## IrCu2Al3 [C2/m], substitutional zinc impurity at the aluminum site (14-fold site), 1 in every 12 substituted
GGA-PBEsol results
D(E) averaged from about 0.4 eV below to about 0.4 eV above E_F: 0.240 states/eV per atom

## SnHgSe2 [Cm], atomically thin sheet, 3-layer stack
HSE06@PBE results
calculated direct band gap: 1.646 eV

## CsRbTeBr6 [F-43m]
GGA-PBE results
mass density: 3.891 g cm⁻³
nearest-neighbor distance averaged over all atoms: 3.011 Å
lattice parameter a: 11.21 Å
average distance d_avg from Rb to the 12 nearest atoms: 3.964 Å
average distance d_avg from Cs to the 12 nearest atoms: 3.964 Å

## cubic Mo4GaS8, substitutional manganese impurity at the molybdenum site, 1 in every 8 substituted
GGA-PBE results
remark: doubtful
D(E) averaged from about 0.4 eV below to about 0.4 eV above E_F: 0.221 states/eV per atom
spin polarization around the Fermi energy: -18.15 %